First-principles data

r²SCAN predicts that an interstitial tungsten atom (W_i) in AlN (neutral) has an on-site IFC of W (softest axis) of 31.2 eV/Å², an on-site force constant of W along the intermediate principal axis of 54.8 eV/Å² and a W self-force constant along the stiffest principal axis of 54.8 eV/Å².
HSE06 on r2SCAN+rVV10 geometries gives Mg in place of Zn paired with Mg in place of Zn at the 180° domain wall on (21-30) in wurtzite ZnO (an IDB* with a kink every 2½ cells, whose step moves those kinks, charge 0, defect at (0.333, 0.667, 0) and (-0.333, 0.333, -0.5) of the non-polar parent's cell, one defect per 89 Å² of wall) (remark: not checked against measurements) a highest overall energy barrier for domain-wall motion past the defect in the easier direction of 0.506 eV, an overall energy barrier for the domain wall to pass the defect, harder direction of 0.507 eV and a domain-wall motion barrier without the defect, for the same wall area of 0.486 eV.
r²SCAN gives a Zn atom (bonded to 4 O; 2.39 Å from the defect) at interstitial H (charge +1; as a hydroxyl; nearest metals Zn at 2.4 Å, In at 2.7 Å, Ga at 2.8 Å, In at 2.8 Å and Zn at 3.0 Å) in amorphous In-Ga-Zn oxide (In:Ga:Zn = 5:1:3) (remark: such values missed their lab check; a learned potential made the glass) a ⁶⁷Zn C_Q of 19.0 MHz and a quadrupolar asymmetry of 0.64.
r2SCAN on r2SCAN+rVV10 geometries predicts that a free-standing (111) slab of polar orthorhombic (Pca21) HfO2 with 5 cation layers (polar axis c, with 4 H2O taken up on each face per 45 Å² cell) (remark: not checked against measurements; includes the effect of the field from its faces' net charge) has a surface excess energy per unit area relative to the parent crystal and gaseous H2O at 0 K, averaged over both sides of -0.195 J m⁻² and a ΔE vs. bulk m-phase (P21/c) and free H2O at 0 K of 6.9 meV per cation.
HSE06 gives an interstitial tungsten atom (W_i) in 3C-SiC in F-43m (remark: a lower state may be missing; spin-orbit coupling matters here, and is left out; less sure for a partly filled d or f shell; a charge may not be stable; this method missed its lab check) a transition level ε(+4/+3) measured from the VBM of 0.30 eV and a transition level ε(+4/+3) measured down from the CBM of 1.93 eV.
r²SCAN predicts that an O atom (neighbours Ga at 1.89 Å (which has 4 O), Zn at 1.91 Å (4 O), In at 2.13 Å (5 O); 2.3 Å from the defect) at an O vacancy (charge +2; the missing O was bonded to 1 In, 1 Ga and 1 Zn; nearest metals In at 2.3 Å, Zn at 2.5 Å, Ga at 2.7 Å, In at 3.4 Å and In at 3.5 Å) in amorphous mixed oxide of indium, gallium and zinc in the atomic proportions 1:1:4 (remark: not checked against measurements; a learned potential made the glass; without the cell's charged background, about 0.2 eV higher per unit of positive charge; with the core hole its sign may differ) has an initial-state O 1s binding energy relative to the average for oxygen in the defect-free film of 0.11 eV and an initial-state O 1s core-level binding energy shift relative to the same atom in the defect-free structure of 0.77 eV.
harmonic transition-state theory on RPBE//rev-vdW-DF2 predicts that the Langmuir–Hinshelwood step Al(CH3)(a) + H(a) → Al(a) + CH4(a) on the (111) face of Cu has a log₁₀(k_1/s⁻¹), forward step, per site with θ = 1 for each adsorbed reactant, T = 200 °C of -7.2, a log₁₀(k_1/s⁻¹), forward step, per site with θ = 1 for each adsorbed reactant, T = 300 °C of -3.7, a log₁₀(k_1/s⁻¹), forward step, per site with θ = 1 for each adsorbed reactant, T = 400 °C of -1.2 and a log10 of the reverse rate constant in s⁻¹ at 300 °C, per site at unit coverages of -0.8.
PBEsol on HSE06 geometries predicts that manganese at the gallium position (Mn_Ga) in GaN (charge +2, spin 1, about C3v symmetry, nucleus: N with 1 Mn at 1.81 Å and 3 Ga at 2.04 Å, 1.81 Å from the atom with the most spin, mean of 4 alike) has a ¹⁴N isotropic hyperfine coupling constant of -1.36 MHz, a dipolar hyperfine coupling T of ¹⁴N (A∥ = A_iso + 2T) of -1.26 MHz, an e²Qq/h (¹⁴N) of 0.66 MHz and a N↑ − N↓ in the atom's Voronoi cell of 0.014 electrons.
scalar-relativistic CCSD(T) gives an isolated pair of neutral Al and P atoms (lowest electronic state found, relative to the separate atoms) (remark: not checked against measurements) an interatomic potential energy U(r) at r = 0.4 Å of 953.0 eV, an interatomic potential energy U(r) at r = 0.45 Å of 737.4 eV, an interatomic potential energy U(r) at r = 0.5 Å of 549.8 eV, an interatomic potential energy U(r) at r = 0.6 Å of 308.5 eV, an interatomic potential energy U(r) at r = 0.7 Å of 183.3 eV and an interatomic potential energy U(r) at r = 0.8 Å of 115.3 eV.
r²SCAN predicts that amorphous indium gallium oxide with an atomic In:Ga ratio of 1:1 (defect-free) (remark: such values missed their lab check; a learned potential made the glass) has a mean size of the quadrupole coupling C_Q of ⁷¹Ga (highest of 4 quenched samples) of 17.5 MHz and a scatter (1σ) of the mean size of the quadrupole coupling C_Q of ⁷¹Ga (over 4 quenched samples) of 1.0 MHz.
r2SCAN+rVV10//rev-vdW-DF2 gives O2_ads → 2 O_ads on Ir(111) (preadsorbed acac, 1.9 nm⁻²) (1.61 nm² cell, acac: acetylacetonate) (remark: the same calculation in rev-vdW-DF2 missed its lab check on clean surfaces' barriers; an adsorbed state may be short-lived; the barrier may be too high, as the path starts above the reactants' lowest state) a barrier height from the adsorbed reactant to the transition state of 0.49 eV.
ωB97M(2)//PBE0-D3(BJ) gives the gas-phase reaction AsH2(nPr) → AsH3 + propene (remark: not checked against measurements) a reaction enthalpy change, ΔH_rxn (298 K) of 89.9 kJ/mol.
optB88-vdW//rev-vdW-DF2 predicts that the (021) facet of orthorhombic ScSi in Cmcm (outer planes as cut: Sc/Sc/Si/Si at depths of 0.0/0.2/1.3/1.8 Å, axes: 4.0 × 9.9 × 3.7 Å) (remark: not checked against measurements) has a surface energy (at mid-range chemical potentials) of 2.0 J m⁻².
transition-state theory on optB88-vdW//r2SCAN+rVV10 gives the reaction O-[C4H12NSi]* + HfCl4 → O-HfCl3* + [C4H12NSi]Cl at a full inhibitor layer of bis(dimethylamino)dimethylsilane (bound by SiMe2(NMe2)2 + H* → SiC4H12N* + C2H7N; 2.0 per nm²) on β-phase Si3N4(0001) covered by 6.0 OH and 6.0 NH per nm² (1.50 nm² cell, gas at 10 Pa) (remark: not checked against measurements; the slab has a lower form; with estimated vibrations) a log₁₀ of the net reaction rate per surface site (s⁻¹) at 150 °C, side reactions ignored of -19.5, a log₁₀ of the net reaction rate per surface site (s⁻¹) at 250 °C, side reactions ignored of -16.0 and a log₁₀ of the net reaction rate per surface site (s⁻¹) at 350 °C, side reactions ignored of -13.6.
HISS gives Si4O5N2/Si(001) interface with a nearby nitrogen vacancy (4.1 Å into the amorphous Si4O5N2 from interface 1, at a site bonded to 3 Si) (remark: one site in one model; the defect moves or rebonds away from this site; includes a wider rearrangement of the stack; the same calculation in HSE06 missed its lab check) a disproportionation energy U_eff for 2 D^q → D^(q+1) + D^(q−1), q = 0 of -0.10 eV.
LAK + defect scattering theory gives a niobium-on-aluminum antisite defect (Nb_Al) in tetragonal NbAl3 in I4/mmm (the 2b Al site, D022 structure) (remark: not checked against measurements; only the initial slope, as a whole at.% may add far less; may not be converged with the cell's size) a Δρ_0,avg/c in the dilute limit of 122 μΩ cm per at.%.
DD-PBE0 predicts that interstitial hydrogen in amorphous indium gallium oxide (In:Ga = 3:1) (180-atom sample no. 6, Fermi level at the conduction band minimum, against ½H2) (remark: a learned potential made the glass; not checked against measurements; includes a lasting rearrangement of the glass) has a defect formation energy at the lowest-energy site (q = -1, OH beside two trapped electrons) of 0.04 eV.
r²SCAN predicts that carbon at the silicon position next to fluorine at the oxygen position (C_Si–F_O) in alpha-quartz SiO2 (charge 0, C1 symmetry, local vibrational mode: the 2nd highest of 4, mainly a stretch of Si-F, in a phonon gap) has a kinetic energy distribution (KED) fraction for the F atom in the defect of 0.47, a squared amplitude of the normalized mass-weighted eigenvector on a Si atom 1.58 Å from the defect F of 0.42 and an inclination to the c axis of the motion of the fluorine atom in the defect of 44 degrees.
PBEsol at r2SCAN's lattice predicts that silicon at the gallium position next to an oxygen-site vacancy (Si_Ga–V_O) in monoclinic ZnGaInO4 in P2/m (Ga and Zn ordered in rows, charge +1, C1 but nearly Cs symmetry, local vibrational mode: the highest of 4, mainly a stretch of O-Si) (remark: its lab check passed, but had no case like this) has a vibrational frequency in the harmonic approximation of 882 cm-1.
r²SCAN predicts that an O vacancy in amorphous In-Ga oxide (In:Ga = 2:1) (180-atom sample no. 2) (remark: a learned potential made the glass; not checked against measurements) has a mean relative energy of all O-site configurations, each locally relaxed only, vs. the lowest-energy structure found, charge +2 of 1.37 eV and a standard deviation of the energy over all O sites at charge +2, each only locally relaxed of 0.66 eV.
PBEsol ΔSCF on r2SCAN+rVV10 geometries predicts that an F atom (bonded to Si of the surface) of reacted hexafluorobutadiene (split into C4F5 (on Si) and F (on Si)) on OH/H-terminated Si(100)-(2×1) (one of each per dimer, all OH on the same side of the dimer row) (coverage 0.85 per nm²) (remark: not checked against measurements; other products may be lower) has a F 1s core-level shift relative to F bonded to C in gas-phase C4F6 (heavy-atom neighbor at 1.35 Å) of -3.62 eV.
a collision-limit estimate on ωB97M-V//PBE0-D3(BJ) gives the gas-phase reaction GaH3(CO) → GaH3 + CO (remark: not checked against measurements; at the collision or kT/h limit) a log10 of an upper bound on the high-pressure rate constant in s⁻¹ at 200 °C of 13.0, a log10 of an upper bound on the high-pressure rate constant in s⁻¹ at 300 °C of 13.1 and a log10 of an upper bound on the high-pressure rate constant in s⁻¹ at 400 °C of 13.1.
r²SCAN gives an oxygen divacancy (V_O–V_O) in cubic Cu2O in Pn-3m (charge 0) (remark: such values missed their lab check, which had only other elements) an initial-state Cu 2p core-level shift (CLS) in binding energy vs. pristine bulk, mean over 6 atoms 1.9 Å from the defect centre of 0.04 eV, an initial-state Cu 2p core-level shift (CLS) in binding energy vs. pristine bulk, mean over 2 atoms 3.3 Å from the defect centre of -0.11 eV and an initial-state Cu 2p core-level shift (CLS) in binding energy vs. pristine bulk, mean over 6 atoms 3.5 Å from the defect centre of 0.09 eV.
rev-vdW-DF2 gives solid Sr(thd)2(thf)4 (molecular crystal, space group C2/c, 2 formula units per primitive cell) a mean bond length ⟨d(Sr–O)⟩ of 2.595 angstrom, an intermolecular d_min(C···H) of 2.79 angstrom, a closest approach of hydrogen atoms in different molecules of 2.25 angstrom and a closest approach of carbon atoms in different molecules of 3.57 angstrom.
r2SCAN+rVV10 gives the reaction ZrCp(NMe2)3 → Zr(C5H5)(NMe2)2* + NMe2* (ZrCp(NMe2)3 = (cyclopentadienyl)tris(dimethylamido)zirconium) on bare W(110) surface (1.13 nm² cell) (remark: this method missed its lab check on barriers; crowded by its periodic images) an apparent activation energy relative to the separated reactants of -3.28 eV.
r2SCAN+rVV10 gives the etch step (*NH)(*O)SiF2 + HCl(g) → (*O)SiClF2···*NH2 (HCl adding across the Si-N back bond; once the site has reacted with 1 HF) on a-Si2N2O with coverages of 1.7 nm⁻² for NH2, 3.4 nm⁻² for OH and 3.4 nm⁻² for NH (at the Si that starts bonded to F at 1.58, F at 1.60, O at 1.62 and N at 1.68 Å, 1.18 nm² cell) (remark: its edge-sharing tetrahedra may be unusually reactive; one patch of a glass that a learned potential made; one site of one small amorphous model; other bonds change too; the surface is metastable, as it has a lower form) a zero-point energy correction to the reaction energy relative to the separated reactants of 0.19 eV.
BEEF-vdW on rescaled rev-vdW-DF2 geometries predicts that Zn in place of one Ta atom 3.3 Å below the Si-terminated TaSi2(10-12) surface (remark: the same calculation in rev-vdW-DF2 missed its lab check on pure metals) has a substitution energy of Zn for Ta relative to bulk Zn and bulk Ta of 3.23 eV and a solute segregation energy (zero at the corresponding site 4.2 Å deep, negative where this site is more stable) of -0.52 eV.
r²SCAN predicts that a Si dangling bond (backed by three Si, a centre of the Pb family) near the interface of (001) silicon with a SiO2 overlayer (1.0 Å into the Si from interface 1) (remark: one site in one model; shallow levels aren't counted) has a stable defect charge at E_F − E_V = 0, with E_V that of Si of 0.00 e and a stable defect charge at the n-type limit of the Si gap (E_F = E_CBM) of -1 e.
r²SCAN gives copper at the tungsten position (Cu_W) in trigonal W2C in P-31m a Bader charge on Cu of 0.29 e, a magnetic moment on the Cu atom of 0.0 μB, an Ω_rel of -1.4 Å3, a shortest Cu-C interatomic distance of 2.10 angstrom and a shortest Cu-W interatomic distance of 2.70 angstrom.
PBEsol gives SrTiO3 (perovskite, 4 f.u.) with W-for-Ti substitution (×1) and Sr vacancy (×1) (lowest arrangement found, stress-free, space group P1) (remark: not checked against measurements) a calculated bandgap of 1.3 eV.
LDA on r2SCAN+rVV10 geometries predicts that a free-standing (-111) slab of monoclinic (P21/c) HfO2 with 6 cation layers (bare, doped with 1 Mg for Hf and 1 O vacancy per 44 Å² cell, dopants in the second cation layer) (remark: the same calculation in r2SCAN+rVV10 missed its lab check) has a segregation energy from the film's middle (negative if favorable) of -0.282 eV per Mg.
r²SCAN predicts that cleavage along a (111) plane doped with Zn at Al sites in cubic Al in Fm-3m (3.63 Zn per nm² or 1 per 4 primitive cells of the plane, neutral cell, cut between atomic planes 2.30 Å apart) has an unrelaxed separation energy at an opening displacement of 2.2 Å of 1.646 J m⁻² and an ideal work of separation (rigid, fully separated) of 1.838 J m⁻².